DFT results

With hybrid DFT (HSE06), we obtain for ZnGa4As4S in R3m a volume of 22.3 Å³ per atom. Calculations on Sn₂Nb₅V in No. 115 with DFT (PBEsol) yield a volume of 17.6 Å³ per atom. With MACE-MPA-0 (machine-learned potential), we obtain for Zn₇Se₅Te₂ in No. 160 a volume of 25.4 Å³ per atom. Calculations on Ga₂In₂PSb₃ in No. 156 with hybrid DFT (HSE06) yield a volume of 29.7 Å³ per atom.